DFT results

DFT-r2SCAN gives the (001) face of monoclinic FeAuSb4 (space group P21/c) (film 12.9 angstroms in thickness) an E_surf of 0.6 J/m².

PET-OMat-S (machine-learned potential) predicts that monoclinic ordered CuAl0.5Ga0.5Br4 (space group C2) has a bulk modulus K of 6 GPa.